DFT results

Compound  Space group  System  Functional  Remark  Result
CaInAlCl4F2  C2  -  r²SCAN+rVV10  -  energy of mixing from CaInAlF6 and CaInAlCl6 in the P312 structure -24.28 meV/atom
Co2NiPt5  #139  -  DFT (PBEsol)  -  volume 13.5 Å³ per atom
Au3Se2TaTe2  #35  -  DFT (r2SCAN)  -  mean electron effective mass 0.25 electron masses
C2SiTi2V  #187  -  PET-MAD-S 1.6 (machine-learned potential)  without LO-TO splitting  highest zone-center phonon frequency 638 cm⁻¹
stannite Cu2SiTe4Zn  -  -1.5% uniaxial deformation along [110]  B3LYP  -  volume 28.2 Å³ per atom
tungsten triselenide  #204  -  hybrid DFT (HSE06)  -  computed band gap 0.00 eV
Al6Cu2FeRu3  #107  -  DFT (PBEsol)  -  volume 12.8 Å³ per atom
LaCr2Si2C  P4/mmm  +0.5% uniaxial strain along [001]  PBEsol+DMFT  -  largest lasting moment of a d shell in the paramagnet 0.621 μB; largest instantaneous moment of a d shell 1.992 μB; mass enhancement of the quasiparticles 1.635